{"compound": "pristine Ru(0001)", "system": "tetrakis(dimethylamido)hafnium adsorbed on a full inhibitor layer of 1-hexyne (bound by BuCCH → C6H9* + ½ H2; 6.3 per nm²), 1.57 nm² surface unit cell", "method": "optB88-vdW//r2SCAN+rVV10", "remark": "not checked against measurements", "molecular adsorption energy (negative if bound) [eV]": -0.81}
{"compound": "a-SiO2 with a surface OH coverage of 4.1 per nm²", "system": "MoCl5 adsorbed on a full inhibitor layer of benzotriazole (bound by benzotriazole + OH* → C6H4N3* + H2O; 2.1 per nm²), less one molecule per cell,, 1.45 nm² surface unit cell", "method": "r2SCAN+rVV10", "remark": "not checked against measurements; one patch of a glass that a learned potential made; the reference layer relaxed to a lower form; the slab has a lower form", "molecular adsorption energy (negative if bound) [eV]": -0.99}
{"compound": "non-crystalline Si3N4 with 4.3 surface NH2 and 4.3 surface NH per square nanometer", "system": "HfCl4 adsorbed on a full inhibitor layer of pivalic acid (bound by tBuCOOH + NH2* → C5H9O2* + NH3; 3.4 per nm²), 1.16 nm² surface unit cell", "method": "ωB97M-V//r2SCAN+rVV10", "remark": "not checked against measurements; one patch of a glass that a learned potential made; the slab has a lower form", "molecular adsorption energy (negative if bound) [eV]": -0.44}
{"compound": "silicon (100) surface, 2×1 dimer reconstruction, with one hydrogen atom on each dimer atom", "system": "HfI4 adsorbed, 1.18 nm² surface unit cell", "method": "HSE06-D3(BJ)//r2SCAN+rVV10", "remark": "not checked against measurements", "molecular adsorption energy (negative if bound) [eV]": -0.84}